1. CuAg6Au12 in R-3, No. 148: r2SCAN DOS at EF 0.28 per eV per atom